First-principles data

At the DFT (LDA) level, Sc-site Bi in cubic BaScO3 (Pm-3m) (substitution level 1/8) (remark: doubtful: it includes the strain energy of another functional's geometry) shows a ΔE_sub of 4.78 eV.
At the DFT (PBEsol) level, Si substituting for Ga (site 1 of 2) in In3Ga2AlN6 (R3) (1 in 4) shows a ΔE_sub of -0.34 eV.
According to hybrid DFT (HSE06), Si-site Nb in high-pressure clinoenstatite (magnesium metasilicate) (C2/c) (substitution level 1/8) has a ΔE_sub of 2.44 eV.
According to DFT (PBEsol), Si substituting for C in CdC2O4 (P21/c) (1 in 8) has a ΔE_sub of -1.81 eV.
According to hybrid DFT (HSE06), Ga substituting for Be (next to 10 Be, 1 Ni and 3 Zn) in Be6NiZn (R-3m) (1 in 24) (remark: doubtful) has a ΔE_sub of 0.66 eV.
At the MACE-MPA-0 (machine-learned potential) level, Zr-site Sc in tetragonal ZrV2Ga4 (I4/mmm) (substitution level 1/4) shows a ΔE_sub of -0.02 eV.
According to r2SCAN+D3(BJ)-ATM, S-site Br (site 2 of 3) in orthorhombic In2S3 (indium(III) sulfide) (Pbam) (substitution level 1/24) (remark: doubtful: it includes the strain energy of another functional's geometry) has a ΔE_sub of 0.72 eV.
At the DFT (PBEsol) level, Zr-site Hf in cubic MgZrPtAg (F-43m) (substitution level 1/8) shows a ΔE_sub of 0.05 eV.
At the DFT (r2SCAN) level, Mg substituting for Pb in galena (PbS) (Fm-3m) (1 in 16) shows a ΔE_sub of -1.38 eV.
At the SevenNet-0+D3(BJ) (machine-learned potential) level, Ti-site Hf in 1T-titanium disulfide (substitution level 1/9) shows a ΔE_sub of -0.56 eV.
At the WC level, As substituting for Si in Ti3Si (Cmcm) (1 in 8) (remark: doubtful: it includes the strain energy of another functional's geometry) shows a ΔE_sub of -0.35 eV.
According to r2SCAN+SOC, Ge-site Sn (4-fold site) in orthorhombic La2Au4GaGe3 (C222) (substitution level 1/9) (remark: doubtful: it includes the strain energy of another functional's geometry) has a ΔE_sub of -0.02 eV.
According to hybrid DFT (HSE06), W substituting for Sc in ScZrRh2 (P4/mmm) (1 in 8) has a ΔE_sub of 2.79 eV.
At the DFT (LDA) level, Ta-site Nb in monoclinic Ca2Ta2O7 (calcium pyrotantalate) (C2/m) (substitution level 1/6) (remark: doubtful: it includes the strain energy of another functional's geometry) shows a ΔE_sub of 0.36 eV.
At the MACE-MPA-0 (machine-learned potential) level, W-site Mo in tetragonal Co2WSi3 (P-4m2) (substitution level 1/4) shows a ΔE_sub of -0.23 eV.
At the DFT (LDA) level, Y substituting for Bi (site 3 of 3) in BiTe (P-3m1) (1 in 18) (remark: doubtful: it includes the strain energy of another functional's geometry) shows a ΔE_sub of -0.54 eV.
According to DFT (r2SCAN), Al-site Zn in rhombohedral Ca2Rh3Al (R-3m) (substitution level 1/4) has a ΔE_sub of 0.89 eV.
According to DFT (PBEsol), V substituting for Hf in HfZr2Cu (P4/mmm) (1 in 8) has a ΔE_sub of 0.94 eV.
At the DFT (r2SCAN) level, Hg-site Zn in rhombohedral ordered Cd0.5Hg0.5S (R3m) (substitution level 1/7) shows a ΔE_sub of -1.51 eV.
According to r2SCAN+SOC, Al-site Ga (site 1 of 3) in tetragonal Y2IrPt3Al4 (P-4m2) (substitution level 1/16) (remark: doubtful: it includes the strain energy of another functional's geometry) has a ΔE_sub of 0.43 eV.
According to r2SCAN+SOC, Ir-site Nb in orthorhombic CuNiIrS4 (Imma) (substitution level 1/4) (remark: doubtful: it includes the strain energy of another functional's geometry) has a ΔE_sub of -1.79 eV.
At the r2SCAN+SOC level, Au-site Be in A15 Ta3Au (substitution level 1/8) shows a ΔE_sub of 0.37 eV.
According to MACE-MPA-0 (machine-learned potential), Ta-site Rh (site 1 of 2) in triclinic bismuth tantalate (substitution level 1/4) has a ΔE_sub of 8.59 eV.
At the r2SCAN+rVV10+SOC level, Al substituting for Ga (site 2 of 5) in Y2PdGa7 (P-4m2) (1 in 28) (remark: doubtful: it includes the strain energy of another functional's geometry) shows a ΔE_sub of -0.02 eV.
According to DFT (r2SCAN), In-site Pb (site 2 of 2) in trigonal La9In3N2 (P-3m1) (substitution level 1/6) has a ΔE_sub of -0.35 eV.
At the DFT (PBEsol) level, Cu-site Bi in orthorhombic Cu2HgSiSe4 (Pmn2_1) (substitution level 1/8) shows a ΔE_sub of 1.79 eV.
According to DFT (r2SCAN), Hf substituting for Mo in TiTaMoRu (F-43m) (1 in 8) has a ΔE_sub of 0.88 eV.
At the optB86b-vdW level, In-site Tl in tetragonal Sr2Pt4Zn3In (P-4m2) (substitution level 1/4) (remark: doubtful: it includes the strain energy of another functional's geometry) shows a ΔE_sub of 0.81 eV.
At the DFT (PBEsol) level, Zn-site Au (site 2 of 3) in monoclinic CaSc2Zn9 (C2/m) (substitution level 1/27) shows a ΔE_sub of -0.55 eV.
At the PET-OMat-S (machine-learned potential) level, Zr-site Y in cubic LiZrPdAl (F-43m) (substitution level 1/8) shows a ΔE_sub of 0.01 eV.
According to DFT (PBEsol), Ti substituting for Sc (4-fold site) in Sc2CrC2 (C2/m) (1 in 12) has a ΔE_sub of -0.24 eV.
At the DFT (r2SCAN) level, In-site Rh in tetragonal silver indium sulfide (substitution level 1/8) shows a ΔE_sub of 2.65 eV.